Ba5Bi2OS (space group P4/mmm) by r²SCAN+rVV10 → K0 37 GPa
Ti2N2S (space group P63/mmc) by r2SCAN meta-GGA → ratio of bulk to shear moduli (K/G) 2.56, longitudinal wave speed cL 8.04 km/s, shear wave velocity 4.07 km/s, average sound velocity 4.57 km/s, Debye temperature 593 K, amorphous limit of the lattice thermal conductivity 1.7 W m⁻¹ K⁻¹
Li3PmBi2S6 (space group C2/m) by r²SCAN shifted to the HSE06 gap → refractive index n for 589 nm light polarised normal to (001) 2.94, RI at 589 nm (along a) 3.11, RI at 589 nm (along b) 3.13
Sc7Zr2 (space group P-31m) by r2SCAN meta-GGA → density 3.75 g cm⁻³